{"formula": "C8H11Cl2NPtSe", "sg": "P-1, triclinic", "xc": "r²SCAN+rVV10", "electrons per atom (filled shells, N 2p)": 3.9, "band centre from the valence band top (filled shells, N 2p) [eV]": -6.73, "electrons per atom (filled shells, H 1s)": 0.6, "band centre from the valence band top (filled shells, H 1s) [eV]": -6.16, "electrons per atom (filled shells, Pt 5d)": 8.6, "band centre from the valence band top (filled shells, Pt 5d) [eV]": -1.79}